{"formula": "MoW2Ta2Si10", "sg": "Fmm2", "case": "neutral vacancy on the Si sublattice (VSi) (next to 3 Mo, 5 Si, 1 Ta and 1 W), supercell size: 45 atoms", "xc": "PBEsol", "N(E) within ~0.4 eV of EF [states/eV per atom]": 0.280}
{"formula": "FeBaSi3(100)", "sg": "I4mm", "case": "8.5 Å thin film", "xc": "HSE06", "magnetic moment per atom [μ_B/atom]": 0.49}
{"formula": "Cd5STeSe3", "sg": "Cm", "xc": "MACE-MPA-0 (machine-learned potential)", "average volume per atom [Å^3/atom]": 24.2}
{"formula": "Sn4In4RuMn3", "sg": "P4", "xc": "MACE-MPA-0 (machine-learned potential)", "bulk elastic modulus [GPa]": 58}
{"formula": "TcRb2Cl2I4(110)", "sg": "C2/m", "case": "18.3 Å thin film", "xc": "r²SCAN+SOC", "remark": "doubtful: it includes the strain energy of another functional's geometry", "γ_surf [J/m^2]": 0.07}
{"formula": "Sc4SnBiN2", "sg": "P-6m2", "xc": "PBEsol", "average volume per atom [Å^3/atom]": 16.9}
{"formula": "TiWO4", "case": "(110) thin film, ~7 Å slab cut parallel to the {100} planes of the tetragonal parent structure", "xc": "r2SCAN", "work function Φ [eV]": 4.75}
{"formula": "Zn4HgS3Te2", "sg": "Cm", "case": "neutral vacancy on the S sublattice (VS) (site 2 of 3), supercell size: 30 atoms", "xc": "HSE06", "calculated width of the largest electronic gap close to EF [eV]": 1.684, "calculated energy gap between occupied and unoccupied states [eV]": 1.684}
{"formula": "KCO2H", "sg": "Cmcm", "case": "(100) surface, 11.7 Å film", "xc": "LDA", "γ_surf [J/m^2]": 0.51}
{"formula": "CdHg4SeTe4", "sg": "Imm2", "case": "(100) surface, 9.1 Å film", "xc": "mBEEF", "remark": "doubtful: it includes the strain energy of another functional's geometry", "γ_surf [J/m^2]": 0.14}
{"formula": "CdKSbCl6", "sg": "P312", "case": "neutral Sb self-interstitial (Sb_i), supercell size: 27 atoms", "xc": "optB88-vdW", "net μ_spin per cell [μB]": 1, "maximum local spin moment [μB]": 0.288}
{"formula": "Co4LaCaP4", "sg": "P4/mmm", "xc": "PBEsol", "N(E) within ~0.2 eV of EF [states/eV per atom]": 0.643, "spin polarization P close to the Fermi level [%]": 30.09, "polycrystalline shear modulus in the Voigt-Reuss-Hill approximation [GPa]": 71.85, "E_Hill [GPa]": 180.6, "elastic constant C11 [GPa]": 254.4, "elastic constant C12 [GPa]": 55.21}
{"formula": "Sn2AuPdSr(100)", "sg": "P4/nmm", "case": "4.7 Å thin film", "xc": "HSEsol", "calculated band-gap energy [eV]": 0.00}
{"formula": "LaZnSi", "sg": "P63/mmc", "case": "(11-20) surface, 4.2 Å film", "xc": "PBEsol", "N(E) within ~0.2 eV of EF [states/eV per atom]": 1.013}
{"formula": "MgK2H3F(100)", "sg": "Immm", "case": "9.9 Å thin film", "xc": "HSE06", "γ_surf [J/m^2]": 0.35}
{"formula": "Al6IrSi2(10-10)", "sg": "P-62m", "case": "17.3 Å thin film", "xc": "PBEsol", "work function Φ [eV]": 3.89}
{"formula": "Hf3TaSiGe", "sg": "Aem2", "xc": "PBEsol", "N(E) within ~0.4 eV of EF [states/eV per atom]": 0.410, "polycrystalline shear modulus in the Voigt-Reuss-Hill approximation [GPa]": 110.7, "E_Hill [GPa]": 270.7, "Hill-averaged Poisson ratio": 0.223, "polycrystalline longitudinal sound velocity [km s⁻¹]": 4.937, "aggregate shear-wave velocity VS [km s⁻¹]": 2.948}
{"formula": "CoNi3Cu2", "sg": "P4mm", "case": "(110) surface, 3.5 Å film", "xc": "HSE06", "remark": "doubtful: the cells may be in different spin or electronic states, so their differences needn't come from the stated change", "maximum local spin moment [μB]": 2.339}
{"formula": "In2RuHf6", "sg": "P-62m", "xc": "LDA", "N(E) within ~0.4 eV of EF [states/eV per atom]": 1.059}
{"formula": "stannite Cu2ZnGeS4", "sg": "I-42m", "case": "B substituting for Cu, 1 in 8", "xc": "BLYP", "remark": "doubtful: it includes the strain energy of another functional's geometry", "substitution energy E_sub [eV]": 1.76}
{"formula": "NaKTeBr6(11-20)", "sg": "P312", "case": "14.7 Å thin film", "xc": "HISS", "calculated minimum vertical band gap [eV]": 2.479}
{"formula": "SrPO3F", "sg": "P21/c", "case": "neutral vacancy on the Sr sublattice (VSr), vs. pure elements, 24 atoms/cell", "xc": "TM", "remark": "doubtful: it includes the strain energy of another functional's geometry", "defect formation enthalpy ΔHf [eV]": 11.29}
{"formula": "alpha-MnO2(110)", "case": "6.9 Å thin film", "xc": "PBEsol", "remark": "not the ground state", "work function Φ [eV]": 6.72, "experiment": "MnO2 (β, P42/mnm): work function = 5.38 eV (pyrolytic, high vacuum after heat treatment)"}
{"formula": "Mo2AsP2", "sg": "Cm", "xc": "PET-OMat-S (machine-learned potential)", "formation enthalpy [eV atom⁻¹]": -0.42}
{"formula": "Au8Zn2Sn", "sg": "C2/m", "xc": "PBEsol", "wavenumber of the lowest-lying optical phonon at the Brillouin zone centre (negative if imaginary) [cm-1]": 32.57}
{"formula": "AgNa2AsS4(100)", "sg": "I-4", "case": "7.0 Å thin film", "xc": "TASK", "calculated band-gap energy [eV]": 2.62}
{"formula": "rock-salt TaC", "sg": "Fm-3m", "case": "Al substituting for Ta, 6.25% Al", "xc": "PBEsol", "N(E) within ~0.4 eV of EF [states/eV per atom]": 0.320}
{"formula": "Ni3SrSi2", "sg": "P63/mmc", "case": "neutral vacancy on the Ni sublattice (VNi) (7-fold site), vs. pure elements, 36 atoms/cell", "xc": "mBEEF", "remark": "doubtful: it includes the strain energy of another functional's geometry", "defect formation enthalpy ΔHf [eV]": 1.49}
{"formula": "FeRhSe2", "sg": "P-4m2", "case": "sheet, 3 layers", "xc": "rVV10", "N(E) within ~0.2 eV of EF [states/eV per atom]": 0.505}
{"formula": "Nb2GaC MAX phase", "sg": "P63/mmc", "case": "O substituting for C, 1 in 8", "xc": "TM", "remark": "doubtful: it includes the strain energy of another functional's geometry", "substitution energy E_sub [eV]": -1.19}
{"formula": "CdBaCs2As2", "sg": "P-4m2", "xc": "B3LYP", "calculated band-gap energy [eV]": 1.04}
{"formula": "ZnPt5Rh4(110)", "sg": "P4/mmm", "case": "3.9 Å thin film", "xc": "r2SCAN", "γ_surf [J/m^2]": 2.21}